Compound & Space group & System & Functional & Remark & Result \\
\hline
CuNi2Ti & P4/mmm, No. 123 & - & LDA & - & N(E) within ~0.2 eV of E_F 0.414 states/eV per atom; mean carrier speed at the Fermi energy 4.071 10⁵ m/s \\
Al5CuY3 & P-62m, No. 189 & (10-10) surface plane, film 12.0 angstroms in thickness & PBEsol & doubtful & N(E) within ~0.2 eV of E_F 0.502 states/eV per atom \\
Sc7Y3 & C2/m, No. 12 & (010) surface plane, film 4.7 angstroms in thickness & r²SCAN & - & N(E) within ~0.2 eV of E_F 2.728 states/eV per atom \\
TaCo4Ga3 & I4/mmm & - & r²SCAN & - & N(E) within ~0.2 eV of E_F 0.288 states/eV per atom; spin polarization near E_F 12.71 %; largest local spin magnetic moment μ_spin 0.826 μB \\
Ta2WC3 & I4/mmm & (001) surface, 13.2 Å film & r2SCAN+rVV10 & - & N(E) within ~0.2 eV of E_F 0.379 states/eV per atom \\
Cu3AsSe4 & Pmn2_1, No. 31 & (010) surface plane, film 13.4 angstroms in thickness & PBEsol & - & N(E) within ~0.2 eV of E_F 0.508 states/eV per atom \\
FeTiSi & Pnma, No. 62 & (010) surface plane, film 9.7 angstroms in thickness & PBEsol & - & N(E) within ~0.2 eV of E_F 0.781 states/eV per atom; spin polarization near E_F -8.03 %; largest local spin magnetic moment μ_spin 1.367 μB \\
Fe2NdSi2 & I4/mmm, No. 139 & - & TASK & - & N(E) within ~0.2 eV of E_F 0.831 states/eV per atom; spin polarization near E_F -28.52 %; largest local spin magnetic moment μ_spin 3.027 μB \\
L12 titanium trialuminide & Pm-3m, No. 221 & (111) surface plane, film 6.8 angstroms in thickness & PBEsol & - & N(E) within ~0.2 eV of E_F 0.571 states/eV per atom \\
NbHf3C2Si2 & P3m1, No. 156 & (11-20) surface plane, film 4.8 angstroms in thickness & PBEsol & - & N(E) within ~0.2 eV of E_F 0.725 states/eV per atom \\
MnTiSe4 & C2/m, No. 12 & ultrathin sheet, 2 ML & vdW-DF & - & N(E) within ~0.2 eV of E_F 0.335 states/eV per atom; spin polarization near E_F 17.83 %; largest local spin magnetic moment μ_spin 2.935 μB \\
ZnCa4Sr3 & P4/mmm, No. 123 & - & r²SCAN & - & N(E) within ~0.2 eV of E_F 1.147 states/eV per atom \\